DD-PBE0 predicts that interstitial O2 in a-InGaZnO with In:Ga:Zn = 1:1:4 (at a site beside a void where it rests at charge 0 as a triplet O2 molecule, with O bonded to Zn at 2.41 Å, and O bonded to Zn at 2.22 Å) (remark: a learned potential made the glass; not checked against measurements, and a related check on crystals missed; one site in one model) has a transition level below conduction band (0/-2) of 0.84 eV, a transition level below conduction band (0/-1) of 1.36 eV and a transition level below conduction band (-1/-2) of 0.31 eV.
HSE06 predicts that a vacancy of B beside a vacancy of N in free-standing monolayer h-BN (remark: the conduction band edge is a weakly bound state; such values missed their lab check) has a transition level below conduction band (+1/0) of 5.91 eV and a transition level below conduction band (0/-1) of 2.62 eV.
HISS predicts that an O vacancy in amorphous In-Ga-Zn oxide (In:Ga:Zn = 2:1:2) (161-atom sample no. 5) (remark: a learned potential made the glass; not checked against measurements; corrected for the glass's own relaxation) has a transition level below conduction band (+2/0, between each charge's most stable site) of -0.05 eV.
r²SCAN predicts that the molecular O2 interstitial defect in amorphous GaZnO (Ga/Zn = 1/1) (void-adjacent site where it sits as triplet O2 in charge state 0, neither O bonded to a metal) (remark: a learned potential made the glass; not checked against measurements, and a related check on crystals missed; one site in one model; includes a lasting rearrangement of the glass) has a transition level below conduction band (0/-2) of 0.78 eV and a transition level below conduction band (-1/-2) of 1.18 eV.